Relaxed structures from a DFT study of these cases:
- the reaction Fe* + CH3OH(g) → Fe(OCH3)* + H* (on O) at a top Fe atom (originally bonded to 5 O) on bare α-Fe2O3(01-12)
- a top Fe atom (originally bonded to 5 O) carrying 1 OCH3 (the surface has 1 H on its O atoms) on bare α-Fe2O3(01-12)

They can include metastable forms and reference structures, such as a clean host or a free molecule. Learned potentials proposed many of the starting structures, and made any amorphous part.

A slab (CFe60H4O91), relaxed in r2SCAN+rVV10 with the first 50 atoms held:
156
Lattice="11.3597 0 0 0.7456 11.8824 0 0 0 30" pbc="T T F"
O 6.756 0.322 6.004
O 8.846 2.264 6
O 2.361 2.699 6.004
O 4.451 4.641 6
O 9.326 5.075 6.004
O 11.416 7.017 6
O 4.932 7.452 6.004
O 7.021 9.393 6
O 11.896 9.828 6.004
O 2.627 11.77 6
Fe 8.543 0.451 6.428
Fe 1.007 1.45 6.427
Fe 4.148 2.827 6.428
Fe 7.972 3.827 6.427
Fe 11.113 5.204 6.428
Fe 3.577 6.203 6.427
Fe 6.718 7.58 6.428
Fe 10.542 8.58 6.427
Fe 2.323 9.957 6.428
Fe 6.147 10.956 6.427
O 10.634 0.677 7.007
O 4.448 0.952 7.003
O 6.24 3.054 7.007
O 11.413 3.328 7.003
O 1.845 5.43 7.007
O 7.018 5.705 7.003
O 8.81 7.807 7.007
O 2.623 8.081 7.003
O 4.415 10.183 7.007
O 9.588 10.458 7.003
Fe 2.974 0.043 7.816
Fe 6.285 1.32 7.816
Fe 9.939 2.419 7.816
Fe 1.891 3.697 7.816
Fe 5.544 4.796 7.816
Fe 8.855 6.073 7.816
Fe 1.149 7.172 7.816
Fe 4.461 8.45 7.816
Fe 8.114 9.549 7.816
Fe 11.426 10.826 7.816
O 8.187 1.076 8.26
O 1.725 1.498 8.261
O 3.792 3.453 8.26
O 8.69 3.874 8.261
O 10.757 5.829 8.26
O 4.295 6.251 8.261
O 6.363 8.206 8.26
O 11.26 8.627 8.261
O 1.968 10.582 8.26
O 6.865 11.004 8.261
O 5.603 1.512 9.609
O 10.474 1.957 9.609
O 1.215 3.895 9.608
O 6.075 4.331 9.608
O 8.175 6.265 9.606
O 1.68 6.712 9.611
O 3.78 8.646 9.607
O 8.644 9.08 9.599
O 10.752 11.027 9.605
O 4.252 11.462 9.613
Fe 8.846 0.636 9.987
Fe 0.999 1.813 9.989
Fe 4.458 3.011 9.984
Fe 7.956 4.184 9.987
Fe 11.418 5.389 9.984
Fe 3.563 6.571 9.984
Fe 7.025 7.761 9.985
Fe 10.518 8.944 9.978
Fe 2.636 10.145 9.985
Fe 6.135 11.322 9.986
O 9.869 4.544 10.749
O 6.271 9.559 10.749
O 1.142 0.056 10.759
O 2.909 2.167 10.757
O 8.097 2.422 10.754
O 3.708 4.81 10.751
O 5.468 6.923 10.754
O 10.673 7.185 10.755
O 1.082 9.303 10.756
O 8.044 11.67 10.751
Fe 3.078 0.404 11.532
Fe 6.534 1.577 11.529
Fe 10.015 2.784 11.516
Fe 2.16 3.968 11.514
Fe 5.618 5.161 11.52
Fe 9.111 6.344 11.518
Fe 1.221 7.544 11.519
Fe 4.723 8.719 11.521
Fe 8.167 9.911 11.528
Fe 11.699 11.101 11.509
O 10.066 9.775 11.849
O 4.95 0.256 11.922
O 9.802 0.706 11.897
O 0.539 2.651 11.892
O 5.399 3.086 11.899
O 7.498 5.019 11.891
O 1.006 5.463 11.897
O 3.1 7.399 11.901
O 7.961 7.838 11.885
O 3.572 10.213 11.905
O 2.315 0.721 13.241
O 7.214 1.137 13.245
O 9.279 3.105 13.236
O 2.821 3.532 13.246
O 4.887 5.485 13.242
O 9.785 5.889 13.237
O 11.85 7.869 13.255
O 5.372 8.284 13.254
O 7.488 10.189 13.264
O 0.97 10.614 13.273
Fe 10.57 9.328 13.61
Fe 9.094 0.902 13.678
Fe 1.098 2.201 13.677
Fe 4.729 3.267 13.697
Fe 8.027 4.561 13.684
Fe 11.669 5.643 13.673
Fe 3.66 6.945 13.683
Fe 7.303 8.1 13.696
Fe 2.901 10.402 13.7
Fe 6.3 11.604 13.728
O 9.166 8.369 14.434
O 10.964 1.309 14.483
O 4.775 1.541 14.503
O 6.56 3.648 14.502
O 0.378 3.932 14.501
O 2.154 6.041 14.51
O 7.343 6.32 14.49
O 2.91 8.68 14.518
O 4.736 10.777 14.517
O 9.967 11.049 14.47
Fe 11.992 11.365 15.035
Fe 3.06 0.768 15.063
Fe 6.849 1.76 15.089
Fe 9.997 3.152 15.065
Fe 2.472 4.153 15.08
Fe 5.616 5.537 15.073
Fe 9.408 6.527 15.073
Fe 1.225 7.829 15.066
Fe 5.04 8.907 15.096
Fe 8.306 10.234 15.392
O 8.65 1.892 15.483
O 2.178 2.333 15.496
O 4.254 4.289 15.5
O 9.122 4.712 15.501
O 11.198 6.664 15.517
O 4.724 7.092 15.507
O 6.827 9.021 15.497
O 2.412 11.419 15.486
O 7.31 11.832 15.497
O 11.687 9.461 15.683
H 10.831 9.442 16.229
O 9.375 9.721 16.878
H 8.776 7.731 17.075
C 9.015 8.633 17.68
H 8.12 8.844 18.274
H 9.838 8.367 18.351

A slab (CFe60H4O91), relaxed in r2SCAN+rVV10 with the first 50 atoms held:
156
Lattice="11.3597 0 0 0.7456 11.8824 0 0 0 30" pbc="T T F"
O 6.756 0.322 6.004
O 8.846 2.264 6
O 2.361 2.699 6.004
O 4.451 4.641 6
O 9.326 5.075 6.004
O 11.416 7.017 6
O 4.932 7.452 6.004
O 7.021 9.393 6
O 11.896 9.828 6.004
O 2.627 11.77 6
Fe 8.543 0.451 6.428
Fe 1.007 1.45 6.427
Fe 4.148 2.827 6.428
Fe 7.972 3.827 6.427
Fe 11.113 5.204 6.428
Fe 3.577 6.203 6.427
Fe 6.718 7.58 6.428
Fe 10.542 8.58 6.427
Fe 2.323 9.957 6.428
Fe 6.147 10.956 6.427
O 10.634 0.677 7.007
O 4.448 0.952 7.003
O 6.24 3.054 7.007
O 11.413 3.328 7.003
O 1.845 5.43 7.007
O 7.018 5.705 7.003
O 8.81 7.807 7.007
O 2.623 8.081 7.003
O 4.415 10.183 7.007
O 9.588 10.458 7.003
Fe 2.974 0.043 7.816
Fe 6.285 1.32 7.816
Fe 9.939 2.419 7.816
Fe 1.891 3.697 7.816
Fe 5.544 4.796 7.816
Fe 8.855 6.073 7.816
Fe 1.149 7.172 7.816
Fe 4.461 8.45 7.816
Fe 8.114 9.549 7.816
Fe 11.426 10.826 7.816
O 8.187 1.076 8.26
O 1.725 1.498 8.261
O 3.792 3.453 8.26
O 8.69 3.874 8.261
O 10.757 5.829 8.26
O 4.295 6.251 8.261
O 6.363 8.206 8.26
O 11.26 8.627 8.261
O 1.968 10.582 8.26
O 6.865 11.004 8.261
O 5.603 1.512 9.609
O 10.475 1.958 9.608
O 1.215 3.895 9.608
O 6.075 4.331 9.608
O 8.175 6.267 9.606
O 1.68 6.712 9.611
O 3.78 8.646 9.608
O 8.643 9.079 9.6
O 10.752 11.026 9.606
O 4.252 11.462 9.614
Fe 8.847 0.635 9.986
Fe 0.999 1.813 9.989
Fe 4.458 3.011 9.984
Fe 7.956 4.184 9.987
Fe 11.419 5.389 9.984
Fe 3.563 6.572 9.984
Fe 7.024 7.763 9.985
Fe 10.519 8.945 9.978
Fe 2.636 10.145 9.985
Fe 6.135 11.321 9.986
O 9.869 4.545 10.749
O 6.27 9.557 10.747
O 1.142 0.056 10.76
O 2.909 2.167 10.758
O 8.097 2.423 10.754
O 3.709 4.81 10.75
O 5.47 6.924 10.755
O 10.673 7.184 10.754
O 1.083 9.303 10.757
O 8.045 11.671 10.75
Fe 3.078 0.403 11.533
Fe 6.533 1.577 11.528
Fe 10.016 2.784 11.514
Fe 2.16 3.968 11.512
Fe 5.619 5.161 11.519
Fe 9.11 6.347 11.516
Fe 1.221 7.544 11.52
Fe 4.723 8.72 11.522
Fe 8.167 9.911 11.526
Fe 11.701 11.099 11.512
O 10.067 9.772 11.85
O 4.949 0.255 11.922
O 9.804 0.708 11.892
O 0.54 2.651 11.892
O 5.399 3.086 11.899
O 7.499 5.02 11.89
O 1.006 5.463 11.897
O 3.1 7.4 11.9
O 7.966 7.84 11.895
O 3.572 10.214 11.907
O 2.315 0.72 13.243
O 7.211 1.135 13.245
O 9.278 3.107 13.233
O 2.82 3.53 13.245
O 4.89 5.483 13.242
O 9.784 5.897 13.236
O 11.847 7.87 13.253
O 5.37 8.283 13.255
O 7.478 10.186 13.256
O 0.97 10.614 13.278
Fe 10.567 9.335 13.615
Fe 9.094 0.906 13.671
Fe 1.099 2.202 13.676
Fe 4.729 3.267 13.697
Fe 8.026 4.564 13.683
Fe 11.67 5.64 13.671
Fe 3.666 6.945 13.68
Fe 7.302 8.111 13.704
Fe 2.897 10.403 13.703
Fe 6.302 11.599 13.727
O 9.972 11.055 14.444
O 10.964 1.316 14.482
O 4.777 1.54 14.506
O 6.561 3.65 14.499
O 0.379 3.931 14.5
O 2.157 6.039 14.505
O 7.347 6.324 14.488
O 9.166 8.391 14.489
O 2.91 8.681 14.517
O 4.734 10.779 14.52
Fe 11.985 11.374 15.043
Fe 3.06 0.766 15.065
Fe 6.848 1.761 15.084
Fe 9.996 3.153 15.062
Fe 2.474 4.152 15.081
Fe 5.619 5.538 15.073
Fe 9.409 6.529 15.066
Fe 1.23 7.816 15.058
Fe 5.035 8.907 15.1
Fe 8.304 10.228 15.431
O 8.648 1.896 15.486
O 2.179 2.332 15.496
O 4.257 4.288 15.5
O 9.122 4.714 15.497
O 11.2 6.656 15.513
O 4.721 7.089 15.504
O 6.819 9.019 15.5
O 2.407 11.42 15.489
O 7.318 11.831 15.503
O 11.687 9.447 15.676
H 10.855 9.399 16.23
O 9.402 9.967 16.943
H 10.631 11.652 17.069
C 9.886 11.069 17.657
H 9.093 11.78 17.912
H 10.384 10.738 18.574

A slab (CFe60H4O91), relaxed in r2SCAN+rVV10 with the first 50 atoms held:
156
Lattice="11.3597 0 0 0.7456 11.8824 0 0 0 30" pbc="T T F"
O 6.756 0.322 6.004
O 8.846 2.264 6
O 2.361 2.699 6.004
O 4.451 4.641 6
O 9.326 5.075 6.004
O 11.416 7.017 6
O 4.932 7.452 6.004
O 7.021 9.393 6
O 11.896 9.828 6.004
O 2.627 11.77 6
Fe 8.543 0.451 6.428
Fe 1.007 1.45 6.427
Fe 4.148 2.827 6.428
Fe 7.972 3.827 6.427
Fe 11.113 5.204 6.428
Fe 3.577 6.203 6.427
Fe 6.718 7.58 6.428
Fe 10.542 8.58 6.427
Fe 2.323 9.957 6.428
Fe 6.147 10.956 6.427
O 10.634 0.677 7.007
O 4.448 0.952 7.003
O 6.24 3.054 7.007
O 11.413 3.328 7.003
O 1.845 5.43 7.007
O 7.018 5.705 7.003
O 8.81 7.807 7.007
O 2.623 8.081 7.003
O 4.415 10.183 7.007
O 9.588 10.458 7.003
Fe 2.974 0.043 7.816
Fe 6.285 1.32 7.816
Fe 9.939 2.419 7.816
Fe 1.891 3.697 7.816
Fe 5.544 4.796 7.816
Fe 8.855 6.073 7.816
Fe 1.149 7.172 7.816
Fe 4.461 8.45 7.816
Fe 8.114 9.549 7.816
Fe 11.426 10.826 7.816
O 8.187 1.076 8.26
O 1.725 1.498 8.261
O 3.792 3.453 8.26
O 8.69 3.874 8.261
O 10.757 5.829 8.26
O 4.295 6.251 8.261
O 6.363 8.206 8.26
O 11.26 8.627 8.261
O 1.968 10.582 8.26
O 6.865 11.004 8.261
O 5.607 1.511 9.61
O 10.473 1.958 9.608
O 1.213 3.891 9.607
O 6.077 4.333 9.609
O 8.175 6.267 9.606
O 1.68 6.708 9.607
O 3.783 8.648 9.608
O 8.642 9.085 9.61
O 10.743 11.023 9.607
O 4.258 11.465 9.612
Fe 8.847 0.638 9.987
Fe 0.995 1.807 9.989
Fe 4.46 3.011 9.983
Fe 7.958 4.183 9.985
Fe 11.424 5.384 9.981
Fe 3.561 6.567 9.981
Fe 7.03 7.768 9.981
Fe 10.517 8.95 9.983
Fe 2.63 10.147 9.985
Fe 6.141 11.319 9.99
O 3.707 4.809 10.749
O 10.67 7.185 10.747
O 1.078 9.301 10.749
O 1.141 0.052 10.751
O 2.91 2.167 10.754
O 8.096 2.426 10.753
O 9.868 4.545 10.75
O 5.474 6.926 10.752
O 6.28 9.558 10.759
O 8.049 11.668 10.765
Fe 3.085 0.409 11.519
Fe 6.537 1.579 11.532
Fe 10.015 2.784 11.519
Fe 2.156 3.962 11.516
Fe 5.624 5.161 11.512
Fe 9.122 6.333 11.511
Fe 1.209 7.543 11.511
Fe 4.726 8.719 11.511
Fe 11.685 11.097 11.515
Fe 8.183 9.922 11.555
O 4.955 0.255 11.921
O 9.799 0.716 11.892
O 0.539 2.643 11.894
O 5.401 3.088 11.894
O 7.501 5.025 11.9
O 1.002 5.459 11.893
O 3.095 7.395 11.881
O 7.974 7.83 11.887
O 10.07 9.772 11.897
O 3.579 10.214 11.893
O 2.324 0.718 13.239
O 7.223 1.139 13.241
O 9.282 3.116 13.241
O 2.82 3.526 13.242
O 4.886 5.486 13.233
O 9.779 5.909 13.242
O 11.84 7.857 13.236
O 0.992 10.665 13.235
O 5.377 8.276 13.253
O 7.45 10.137 13.317
Fe 3.623 6.906 13.645
Fe 9.115 0.919 13.682
Fe 1.076 2.18 13.687
Fe 4.722 3.27 13.687
Fe 8.035 4.575 13.695
Fe 11.679 5.651 13.682
Fe 7.315 8.093 13.653
Fe 10.582 9.311 13.696
Fe 2.873 10.46 13.661
Fe 6.297 11.604 13.732
O 10.958 1.288 14.501
O 4.767 1.55 14.493
O 6.556 3.666 14.494
O 0.376 3.925 14.497
O 2.165 6.026 14.49
O 7.331 6.351 14.519
O 9.11 8.404 14.527
O 2.939 8.679 14.475
O 4.743 10.771 14.508
O 9.952 11.08 14.479
Fe 4.871 8.892 15.026
Fe 3.059 0.775 15.069
Fe 6.843 1.78 15.072
Fe 9.999 3.153 15.074
Fe 2.465 4.147 15.074
Fe 5.603 5.537 15.063
Fe 9.429 6.533 15.074
Fe 1.204 7.894 15.062
Fe 11.99 11.289 15.083
Fe 8.381 10.317 15.429
O 8.639 1.912 15.495
O 2.171 2.333 15.499
O 4.25 4.289 15.496
O 9.119 4.721 15.499
O 11.218 6.645 15.493
O 4.733 7.094 15.538
O 11.707 9.458 15.474
O 2.428 11.411 15.486
O 7.29 11.862 15.476
O 6.74 9.033 15.658
H 6.93 8.404 16.365
O 9.026 10.075 17.112
H 8.963 0.123 17.466
H 10.934 10.705 17.567
C 9.88 10.963 17.77
H 9.734 10.893 18.854
